First-principles data

LDA gives wurtzite ZnO with Li on 4.17% of the cation sites and compensating vacancies on 2.08% of the O sites (stress-free, one quasi-random Zn46Li2O47 cell) (remark: not checked against measurements) an electromechanical coupling kt² of 7.8 %. r2SCAN gives wurtzite Zn0.67Mg0.33O with Si on 2.08% of the cation sites and compensating vacancies on 2.08% of the cation sites (stress-free, one quasi-random Zn30Mg16SiO48 cell) (remark: not checked against measurements) an electromechanical coupling kt² of 12.6 %. HSE06 predicts that wurtzite GaN alloyed with Be and Ge at 4.17% and 4.17% of the cation sites, respectively (stress-free, one quasi-random Ga44Be2Ge2N48 cell) (remark: not checked against measurements) has an electromechanical coupling kt² of 1.4 %. r²SCAN+rVV10 gives wurtzite GaN alloyed with Li and Ti at 8.33% and 16.7% of the cation sites, respectively (stress-free, one quasi-random Ga36Ti8Li4N48 cell) (remark: not checked against measurements) an electromechanical coupling kt² of 3.3 %. HSE06 predicts that phosphorus-substituted GaN in the wurtzite structure at an anion-site concentration of 2.08% (stress-free, Ga48PN47 cell) (remark: not checked against measurements) has an electromechanical coupling kt² of 1.5 %. r2SCAN predicts that wurtzite GaN alloyed with Be and Zr at 4.17% and 4.17% of the cation sites, respectively (stress-free, one quasi-random Ga44Be2Zr2N48 cell) (remark: not checked against measurements) has an electromechanical coupling kt² of 1.7 %. r²SCAN+rVV10 predicts that wurtzite ZnS alloyed with Cd at 33.3% of the cation sites (stress-free, one quasi-random Zn32Cd16S48 cell) (remark: not checked against measurements) has an electromechanical coupling kt² of 1.1 %.